Computed values

## amorphous SiO2 with 4.1 OH per nm², reaction [C5H9O2]* + Ru(tmm)(CO)3 → [C5H9O2]Ru(tmm)(CO)2* + CO (Ru(tmm)(CO)3 = tricarbonyl(trimethylenemethane)ruthenium) at a full inhibitor layer of pivalic acid (bound by tBuCOOH + OH* → C5H9O2* + H2O; 2.8 per nm²), less one molecule per cell,, 1.45 nm² cell
HSE06-D3(BJ)//r²SCAN+rVV10 results
remark: not checked against measurements; an unconfirmed saddle; one patch of a glass that a learned potential made; the slab has a lower form
E$_{TS}$ − E(separated reactants): 1.08 eV
activation barrier from the adsorbed state: 1.83 eV

## amorphous HfO$_2$ with 6.7 OH/nm², reaction O-H* + HfCl4 → O-HfCl3* + HCl at a full inhibitor layer of aniline (bound by aniline + OH* → C6H6N* + H2O; 4.2 per nm²), 1.19 nm² surface unit cell
HSE06-D3(BJ)//r²SCAN+rVV10 results
remark: not checked against measurements; one patch of a glass that a learned potential made
E$_{TS}$ − E(separated reactants): 0.52 eV
activation barrier from the adsorbed state: 1.20 eV
ΔE‡ shift of the TS level by the inhibitor (inhibited − uninhibited, best site on each): 2.29 eV
ΔE, separated reactants → adsorbed products: -0.81 eV
overall energy change of reaction from isolated reactants to isolated products: -0.52 eV

## a-Si$_3$N$_4$ with an areal density of 4.3 per nm² for NH$_2$ and 4.3 per nm² for NH, reaction N-H* + Hf(MeCp)2Me(OMe) → N-Hf(MeCp)2(OMe)* + CH4 (Hf(MeCp)2Me(OMe) = methoxo(methyl)bis(methylcyclopentadienyl)hafnium) at a full inhibitor layer of butanal (bound by butanal → C4H8O*; 0.9 per nm²), 1.16 nm² surface unit cell
HSE06-D3(BJ)//r²SCAN+rVV10 results
remark: not checked against measurements; its edge-sharing tetrahedra may be unusually reactive; one patch of a glass that a learned potential made; the slab has a lower form
E$_{TS}$ − E(separated reactants): -0.13 eV
activation barrier from the adsorbed state: 1.08 eV
ΔE‡ shift of the TS level by the inhibitor (inhibited − uninhibited, best site on each): -0.05 eV
ΔE, separated reactants → adsorbed products: -2.01 eV
overall energy change of reaction from isolated reactants to isolated products: -1.92 eV

## W (110), bare, reaction Mo(cht)(CO)3 → C10H7MoO3* + H* (by C-H scission; Mo(cht)(CO)3 = tricarbonyl(cycloheptatriene)molybdenum) at a full inhibitor layer of bis(dimethylamino)dimethylsilane (bound by SiMe2(NMe2)2 → SiC4H12N* + C2H6N*; 1.3 per nm²), less one molecule per cell,, 1.48 nm² surface unit cell
rev-vdW-DF2//r²SCAN+rVV10 results
remark: not checked against measurements
E$_{TS}$ − E(separated reactants): -3.98 eV
activation barrier from the adsorbed state: 0.61 eV
ΔE‡ shift of the TS level by the inhibitor (inhibited − uninhibited, best site on each): 1.27 eV
ΔE, separated reactants → adsorbed products: -4.82 eV

## amorphous Al2O3 with 7.2 OH per nm², reaction [CH3O3S]* + MoO2Cl2 → Cl* + [CH3O3S]MoO2Cl at a full inhibitor layer of methanesulfonic acid (bound by MeSO3H + OH* → CH3SO3* + H2O; 3.6 per nm²), 1.11 nm² cell
rev-vdW-DF2//r²SCAN+rVV10 results
remark: not checked against measurements; from a constrained structure, not a true saddle; one patch of a glass that a learned potential made; the slab has a lower form; the true top may be higher
E$_{TS}$ − E(separated reactants): 0.19 eV
activation barrier from the adsorbed state: 0.88 eV

## Ru (0001), bare, reaction Ru(EtCp)(dmpd) → C14H19Ru* + H* (by C-H scission; Ru(EtCp)(dmpd) = (2,4-dimethylpentadienyl)(ethylcyclopentadienyl)ruthenium) at a full inhibitor layer of trimethoxy(propyl)silane (bound by Si(nPr)(OMe)3 → SiC6H15O3* + ½ H2; 1.9 per nm²), 1.57 nm² surface unit cell
r²SCAN+rVV10 results
remark: not checked against measurements; an unconfirmed saddle
E$_{TS}$ − E(separated reactants): 1.17 eV
activation barrier from the adsorbed state: 1.93 eV
ΔE‡ shift of the TS level by the inhibitor (inhibited − uninhibited, best site on each): 2.82 eV

## Cu2O(100) with 5.6 bridging OH per nm² (a model of copper's native oxide), reaction Hf(NMe2)4 → Hf(NMe2)3* + NMe2* (Hf(NMe2)4 = tetrakis(dimethylamido)hafnium) at a full inhibitor layer of ethanol (bound by EtOH + OH* → C2H5O* + H2O; 5.6 per nm²), 1.43 nm² cell
r²SCAN+rVV10 results
remark: not checked against measurements; a surface atom is drawn up, over an unknown barrier; from a constrained structure, not a true saddle
E$_{TS}$ − E(separated reactants): 3.48 eV
activation barrier from the adsorbed state: 4.07 eV

## methylated silica glass (SiCOH) with three Si atoms for every two methyl groups (simulation cell Si$_{27}$C$_{18}$O$_{45}$H$_{54}$), reaction Si-CH3 + H2O → Si-OH + CH4 of one molecule with one Si-CH3 bond, 3-bond average, typical sites
r²SCAN+rVV10 results
remark: barely checked against measurements; the glass is a bond-switching model; probably about 0.2 eV too low, to judge by coupled cluster on molecules
TS energy (relative to the isolated molecule and bare glass): 1.72 eV
E$_a$ (from the molecule's lowest state next to the bond): 2.16 eV

## Co (0001), bare, reaction HfCl4 → HfCl3* + Cl* at a full inhibitor layer of bis(dimethylamino)dimethylsilane (bound by SiMe2(NMe2)2 → SiC6H17N2* + ½ H2; 0.7 per nm²), 1.47 nm² surface unit cell
rev-vdW-DF2//r²SCAN+rVV10 results
remark: not checked against measurements
E$_{TS}$ − E(separated reactants): -1.80 eV
activation barrier from the adsorbed state: 0.24 eV
ΔE‡ shift of the TS level by the inhibitor (inhibited − uninhibited, best site on each): -0.06 eV
ΔE, separated reactants → adsorbed products: -2.08 eV

## Mo (110), bare, reaction MoO2Cl2 → MoO2Cl* + Cl* at a full inhibitor layer of butylphosphonic acid (bound by BuPO3H2 → PC4H10O3* + ½ H2; 5.9 per nm²), 1.54 nm² surface unit cell
rev-vdW-DF2//r²SCAN+rVV10 results
remark: not checked against measurements; from a constrained structure, not a true saddle; its electronic state is in doubt; the inhibitors move aside, over an unknown barrier
E$_{TS}$ − E(separated reactants): 5.23 eV

## amorphous WO$_3$ with 4.1 OH/nm² (model of the native oxide on W), reaction O-H* + Ru(tmm)(CO)3 → O-Ru(CO)3(tmm·H)* (Ru(tmm)(CO)3 = tricarbonyl(trimethylenemethane)ruthenium) at a full inhibitor layer of acetic acid (bound by AcOH + OH* → C2H3O2* + H2O; 3.4 per nm²), 1.46 nm² surface unit cell
HSE06-D3(BJ)//r²SCAN+rVV10 results
remark: not checked against measurements; an unconfirmed saddle; one patch of a glass that a learned potential made
E$_{TS}$ − E(separated reactants): 0.85 eV
activation barrier from the adsorbed state: 1.72 eV
ΔE‡ shift of the TS level by the inhibitor (inhibited − uninhibited, best site on each): 0.67 eV

## clean (100) surface of TiN, reaction Mo(NMe2)4 → C8H23MoN4* + H* (by C-H scission, on the surface's metal atoms; Mo(NMe2)4 = tetrakis(dimethylamido)molybdenum) at a full inhibitor layer of bis(dimethylamino)dimethylsilane (bound by SiMe2(NMe2)2 → SiC4H12N* + C2H6N*; 1.1 per nm²), 1.78 nm² surface unit cell
r²SCAN+rVV10 results
remark: not checked against measurements; its electronic state is in doubt
E$_{TS}$ − E(separated reactants): 1.01 eV
activation barrier from the adsorbed state: 1.78 eV
ΔE‡ shift of the TS level by the inhibitor (inhibited − uninhibited, best site on each): 3.98 eV

## amorphous Y$_2$Si$_2$O$_7$ network, reaction Si-O + H2O → Si-OH + H-O of one molecule with one Si-O bond, for one 1.62 Å Si–O bond chosen for a low-energy transition state, attacked Si bonded to 4 O, leaving O bonded to 1 Si and 2 Y at 94° and 126° to that bond
rev-vdW-DF2 on r²SCAN+rVV10 geometries results
remark: barely checked against measurements; a learned potential made the glass; other bonds change too; probably about 0.2 eV too low, to judge by coupled cluster on molecules; the search is unsure in glasses with a metal; the attacked bond doesn't fully break
TS energy (relative to the isolated molecule and bare glass): 0.34 eV

## Cu (111), bare, reaction HfCp(NMe2)3 → C11H22HfN3* + H* (by C-H scission; HfCp(NMe2)3 = (cyclopentadienyl)tris(dimethylamido)hafnium) at a full inhibitor layer of ethanol (bound by EtOH → C2H5O* + ½ H2; 4.7 per nm²), 1.48 nm² surface unit cell
optB88-vdW//r²SCAN+rVV10 results
remark: not checked against measurements; the inhibitors move aside, over an unknown barrier
E$_{TS}$ − E(separated reactants): 0.56 eV
activation barrier from the adsorbed state: 1.34 eV
ΔE‡ shift of the TS level by the inhibitor (inhibited − uninhibited, best site on each): 1.09 eV

## amorphous Si$_{28}$B$_6$P$_4$O$_{75}$ (BPSG, 3 B : 2 P : 14 Si), reaction Si-O + H2 → Si-H + H-O of one molecule with one Si-O bond, one site chosen for a low-lying TS, d(Si–O) = 1.6 Å, ∠Si–O–Si = 149°, 4 O on the attacked Si, 2 Si on the leaving O
rev-vdW-DF2 on r²SCAN+rVV10 geometries results
remark: barely checked against measurements; the glass is a bond-switching model; other bonds change too; probably about 0.2 eV too low, to judge by coupled cluster on molecules; a higher saddle may lie on the way
TS energy (relative to the isolated molecule and bare glass): 1.60 eV
E$_a$ (from the molecule's lowest state next to the bond): 1.42 eV

## amorphous AlN network, reaction Al-N + NH3 → Al-NH2 + H-N of one molecule with one Al-N bond, one scissile bond of 2.06 Å picked for a low-energy TS, attacked Al centre bearing 5 N, departing N bearing 4 Al at 99°, 116° and 137° to the scissile bond
r²SCAN on r²SCAN+rVV10 geometries results
remark: barely checked against measurements; a learned potential made the glass; other bonds change too; probably about 0.2 eV too low, to judge by coupled cluster on molecules; the search is unsure in glasses with a metal
TS energy (relative to the isolated molecule and bare glass): 0.91 eV

## hydroxylated monoclinic ZrO2(-111), with 4.5 bridging OH per nm², reaction O-[C6H11]* + Ru(EtCp)2 → O-Ru(EtCp)* + [C6H11]EtCp (Ru(EtCp)2 = bis(ethylcyclopentadienyl)ruthenium) at a full inhibitor layer of 3-hexyne (bound by hexyne + H* → C6H11*; 3.0 per nm²), less one molecule per cell,, 1.33 nm² cell
HSE06-D3(BJ)//r²SCAN+rVV10 results
remark: not checked against measurements; from a constrained structure, not a true saddle; the reference layer relaxed to a lower form
E$_{TS}$ − E(separated reactants): 2.95 eV
activation barrier from the adsorbed state: 3.75 eV

## a-SiBCN (8 at.% H, Si$_{28}$B$_{24}$N$_{54}$C$_8$H$_{10}$ supercell), reaction B-C + NH3 → B-NH2 + H-C of one molecule with one B-C bond, single typical site: bond length 1.62 Å, B under attack with 2 N and 1 C neighbors, departing C with 3 B and 1 Si neighbors at 104°, 113° and 133° to the bond
rev-vdW-DF2 on r²SCAN+rVV10 geometries results
remark: barely checked against measurements; the glass is a bond-switching model; this glass's gap and easiest reactions may be those of defects; probably about 0.2 eV too low, to judge by coupled cluster on molecules
TS energy (relative to the isolated molecule and bare glass): 1.98 eV